PBEsol predicts that Re_Ti in α-TiAu (site fraction 1/16) has an electronic density of states near the Fermi level (within about 0.4 eV) of 0.634 states/eV per atom.

r2SCAN gives a neutral Pt vacancy in Ca2PtAl3 [P63/mmc] (36-atom cell, from the pure elements) a defect formation enthalpy ΔHf of 4.40 eV.